Calculated properties

- Ti2P (space group Pnma): r²SCAN reflectance at 450 nm 50 %, reflectance at 550 nm 49 %, reflectance at 633 nm 53 %, reflectance at 650 nm 53 %
- Sc₆Cu₅Si (space group Cmmm): r²SCAN reflectance at 450 nm 36 %, reflectance at 550 nm 40 %, reflectance at 633 nm 46 %, reflectance at 650 nm 46 %
- Pd2CuSb (space group Fm-3m): r²SCAN reflectance at 450 nm 45 %, reflectance at 550 nm 42 %, reflectance at 633 nm 39 %, reflectance at 650 nm 39 %
- Sc₃IrIn₂ (space group Cmmm): r²SCAN reflectance at 450 nm 47 %, reflectance at 550 nm 48 %, reflectance at 633 nm 50 %, reflectance at 650 nm 50 %
- LaNi₂SnSb (space group P4/nmm): r²SCAN reflectance at 450 nm 38 %, reflectance at 550 nm 44 %, reflectance at 633 nm 47 %, reflectance at 650 nm 47 %
- MgXe2 (space group P4/nmm): r2SCAN+rVV10 reflectance at 450 nm 45 %, reflectance at 550 nm 57 %, reflectance at 633 nm 59 %, reflectance at 650 nm 59 %
- LaPt3Si (space group P4mm): r²SCAN reflectance at 450 nm 48 %, reflectance at 550 nm 51 %, reflectance at 633 nm 57 %, reflectance at 650 nm 60 %
- TiRhPdCu (space group F-43m): r²SCAN reflectance at 450 nm 57 %, reflectance at 550 nm 54 %, reflectance at 633 nm 47 %, reflectance at 650 nm 48 %
- La₂Pt₄Ga₃Si (space group P-4m2): r²SCAN reflectance at 450 nm 49 %, reflectance at 550 nm 47 %, reflectance at 633 nm 56 %, reflectance at 650 nm 57 %
- pyrite-type silicon diphosphide (space group Pa-3): r²SCAN reflectance at 450 nm 51 %, reflectance at 550 nm 48 %, reflectance at 633 nm 48 %, reflectance at 650 nm 48 %
- LaAgAl₃ (space group Cmcm): r²SCAN reflectance at 450 nm 52 %, reflectance at 550 nm 56 %, reflectance at 633 nm 58 %, reflectance at 650 nm 58 %
- Zr6ZnIn (space group Pm-3): r²SCAN reflectance at 450 nm 63 %, reflectance at 550 nm 62 %, reflectance at 633 nm 66 %, reflectance at 650 nm 64 %